Crystal & Space group & Method & Result & expt. \\
\hline
hexagonal B$_2$SnTi$_2$ & P-6m2, #187 & r2SCAN & density 6.13 g/cm³; energy above competing phases 2 meV/atom; cohesive energy 5.82 eV/atom; states at Fermi level 0.28 per eV per atom & - \\
tetragonal Si & P4$_1$2$_1$2, #92 & r2SCAN+rVV10 & density 2.27 g/cm³; cohesive energy 4.76 eV/atom & Si (Fd-3m): cohesive energy 109 kcal/mol (298 K); Si (diamond type, Fd-3m): density 2.33 g/cm³ \\
rhombohedral B$_6$O$_{12}$U & R-3, #148 & r2SCAN & density 2.57 g/cm³; energy above competing phases 100 meV/atom; cohesive energy 6.64 eV/atom & - \\
LaBi22MoAs8Se24 & P1 & r2SCAN+rVV10 & density 7.34 g/cm³; energy above competing phases 95 meV/atom; cohesive energy 3.11 eV/atom & - \\
MoAlSi & C2 & r2SCAN & density 5.90 g/cm³; energy above competing phases 45 meV/atom; cohesive energy 5.01 eV/atom; states at Fermi level 0.58 per eV per atom & - \\
hexagonal Cu$_4$NaO$_{16}$Rh$_8$ & P-6m2, #187 & r2SCAN & density 6.18 g/cm³; energy above competing phases 58 meV/atom; cohesive energy 4.52 eV/atom; states at Fermi level 0.44 per eV per atom & - \\
orthorhombic Co$_2$GeZr & Pnma, #62 & r2SCAN & density 8.11 g/cm³; energy above competing phases 162 meV/atom; cohesive energy 5.09 eV/atom; states at Fermi level 0.35 per eV per atom & - \\
β-O$_5$V$_2$ & - & r2SCAN+U+rVV10 & density 3.87 g/cm³; energy above competing phases 16 meV/atom & O5V2 (Pmmn): density 3.357 g/cm³ \\
orthorhombic Lu$_2$NiSn$_6$ & Cmmm, #65 & r2SCAN & density 8.83 g/cm³; energy above competing phases 0 meV/atom; cohesive energy 4.01 eV/atom; states at Fermi level 0.32 per eV per atom & - \\
monoclinic Gd$_2$O$_7$Zr$_2$ & Cc, #9 & r2SCAN & density 6.91 g/cm³; energy above competing phases 5 meV/atom; cohesive energy 7.33 eV/atom & - \\
tetragonal Ge$_4$Sb$_4$Ti$_3$W & P4/nmm, #129 & r2SCAN & density 8.22 g/cm³; cohesive energy 4.25 eV/atom; states at Fermi level 0.27 per eV per atom & - \\
orthorhombic Cs$_2$PdSn$_4$ & Ccce, #68 & r2SCAN+rVV10 & density 4.78 g/cm³; energy above competing phases 174 meV/atom; cohesive energy 3.09 eV/atom; states at Fermi level 0.70 per eV per atom & - \\